Simulation summary

| Compound | Symmetry | Method | Result |
|---|---|---|---|
| CGe3Si3Sn | P3m1, trigonal | SevenNet-0 (machine-learned potential) | elastic stiffness coefficient c44 31.93 GPa; Poisson's ratio ν_H in the Hill approximation 0.319; Vickers hardness predicted by an empirical model 4.873 GPa; polycrystalline longitudinal sound velocity 5.248 km s⁻¹; polycrystalline shear wave velocity 2.706 km s⁻¹; elastic Debye temperature θ_D 330.2 K |
| ClK2ORb | P4/mbm, tetragonal | MACE-MPA-0+D3(BJ) (machine-learned potential) | elastic stiffness coefficient c44 10.67 GPa; Poisson's ratio ν_H in the Hill approximation 0.281; polycrystalline longitudinal sound velocity 4.020 km s⁻¹; polycrystalline shear wave velocity 2.217 km s⁻¹; elastic Debye temperature θ_D 242.9 K |
| Cd2Ti | P4/nmm, tetragonal | PET-MAD-S 1.6 (machine-learned potential) | elastic stiffness coefficient c44 14.13 GPa; Poisson's ratio ν_H in the Hill approximation 0.387; polycrystalline longitudinal sound velocity 3.524 km s⁻¹; polycrystalline shear wave velocity 1.514 km s⁻¹; elastic Debye temperature θ_D 188.8 K |
| BaCoCuP2 | I-4m2 | SevenNet-l3i5 (machine-learned potential) | elastic stiffness coefficient c44 41.06 GPa; Poisson's ratio ν_H in the Hill approximation 0.304; polycrystalline longitudinal sound velocity 4.792 km s⁻¹; polycrystalline shear wave velocity 2.543 km s⁻¹; elastic Debye temperature θ_D 319.4 K |
| InSbTe2 | P4/mmm, tetragonal | MACE-MPA-0 (machine-learned potential) | elastic stiffness coefficient c44 7.60 GPa; Poisson's ratio ν_H in the Hill approximation 0.321; polycrystalline longitudinal sound velocity 2.896 km s⁻¹; polycrystalline shear wave velocity 1.486 km s⁻¹; elastic Debye temperature θ_D 156.2 K |
| As3BIn6P4 | R3m, rhombohedral | PET-OMat-S (machine-learned potential) | elastic stiffness coefficient c44 26.94 GPa; Poisson's ratio ν_H in the Hill approximation 0.293; Vickers hardness predicted by an empirical model 4.190 GPa; polycrystalline longitudinal sound velocity 4.419 km s⁻¹; polycrystalline shear wave velocity 2.390 km s⁻¹; elastic Debye temperature θ_D 269.5 K |
| BeGeN2 | I-42d | PET-OMat-S (machine-learned potential) | elastic stiffness coefficient c44 183.8 GPa; Poisson's ratio ν_H in the Hill approximation 0.207; polycrystalline longitudinal sound velocity 8.803 km s⁻¹; polycrystalline shear wave velocity 5.353 km s⁻¹; elastic Debye temperature θ_D 833.7 K |
| As2Ga7P4Sb | R3m, rhombohedral | PET-OMat-S (machine-learned potential) | elastic stiffness coefficient c44 35.20 GPa; Poisson's ratio ν_H in the Hill approximation 0.244; Vickers hardness predicted by an empirical model 5.908 GPa; polycrystalline longitudinal sound velocity 5.021 km s⁻¹; polycrystalline shear wave velocity 2.923 km s⁻¹; elastic Debye temperature θ_D 340.0 K |
| CN4Nb2Ta3 | P-6m2, hexagonal | PET-OMat-S (machine-learned potential) | elastic stiffness coefficient c44 172.9 GPa; Poisson's ratio ν_H in the Hill approximation 0.242; polycrystalline longitudinal sound velocity 7.041 km s⁻¹; polycrystalline shear wave velocity 4.109 km s⁻¹; elastic Debye temperature θ_D 607.8 K |
| CaMg2S3 | P-3m1, trigonal | MACE-MPA-0+D3(BJ) (machine-learned potential) | elastic stiffness coefficient c44 55.39 GPa; Poisson's ratio ν_H in the Hill approximation 0.229; polycrystalline longitudinal sound velocity 7.202 km s⁻¹; polycrystalline shear wave velocity 4.271 km s⁻¹; elastic Debye temperature θ_D 530.1 K |
| ordered K0.5Li0.5BeSb | P-3m1, trigonal | PET-OMAD-S+D3(BJ) (machine-learned potential) | elastic stiffness coefficient c44 21.67 GPa; Poisson's ratio ν_H in the Hill approximation 0.244; polycrystalline longitudinal sound velocity 4.404 km s⁻¹; polycrystalline shear wave velocity 2.562 km s⁻¹; elastic Debye temperature θ_D 312.0 K |
| N2Nb3 | R-3c, rhombohedral | MACE-MPA-0 (machine-learned potential) | elastic stiffness coefficient c44 143.5 GPa; Poisson's ratio ν_H in the Hill approximation 0.297; polycrystalline longitudinal sound velocity 7.513 km s⁻¹; polycrystalline shear wave velocity 4.039 km s⁻¹; elastic Debye temperature θ_D 576.4 K |